{"formula": "NaMgScWO₆", "sg": "R3, No. 146", "xc": "DFT (r2SCAN)", "mean atomic volume [Å³ per atom]": 11.3}
{"formula": "RaZrO₃", "sg": "Pm-3m, No. 221", "xc": "AFQMC on cohesion (against r2SCAN)", "AFQMC correction to the cohesive energy [eV/atom]": 0.08}
{"formula": "AuRuO₂", "sg": "P-1, No. 2", "xc": "DFT (r2SCAN)", "magnetic moment [μB per atom]": 0.00}
{"formula": "HfVO₃", "sg": "R3c, No. 161", "case": "double counting: following, bands: r2scan, kelvin: 600", "xc": "r2SCAN+DMFT at 600 K, paramagnetic", "DMFT band gap in the paramagnetic phase [eV]": 3.4, "largest long-lived local moment of the paramagnet along a single axis from dynamical mean-field theory [μB]": 2.88, "largest DMFT instantaneous local moment m_inst along the spin quantisation axis [μB]": 2.97}
{"formula": "LiAg₆Ni₄O₁₂", "sg": "P2/m, No. 10", "xc": "DFT (r2SCAN)", "mean atomic volume [Å³ per atom]": 11.2}
{"formula": "MnFe", "sg": "Pm-3m, No. 221", "xc": "DFT (r2SCAN)", "mean atomic volume [Å³ per atom]": 12.7}
{"formula": "La₆Fe₂Ga", "sg": "Immm, No. 71", "xc": "DFT (r2SCAN)", "incompressibility [GPa]": 36}
{"formula": "VFe₄Si₂", "sg": "P4₂/mnm, No. 136", "xc": "DFT (r2SCAN)", "E_form [eV/atom]": -0.12}